DFT results

When Ba2NiPtO6 in P3m1 is calculated with GGA-PBEsol, the a-axis length is 5.620 Å, the length of lattice vector c is 5.144 Å, the density is 7.369 g/cm3 and the mean NN distance is 2.078 Å.
When MgZnSe2 in R3m is calculated with SevenNet-0 (machine-learned potential) (remark: without LO-TO splitting), the highest phonon wavenumber at q = 0 (without LO–TO splitting) is 293 cm^-1.
We ran GGA-PBEsol on SrSnV2O8 in P-3m1 (remark: doubtful: the cell's symmetry or starting geometry may have kept it from a lower structure) and found that its hole effective mass (harmonic mean over directions) is 1.949 m_e.
We ran GGA-PBEsol on GeSb2Se2Te2 in R-3m (at 2 GPa) and found that its cell volume per atom is 25.2 Å3/atom.